Computed values

Crystal  Space group  Method  Volume [Å³/atom]
SnSiO4  Cmmm  rigid-ion Morse (force field)  10.1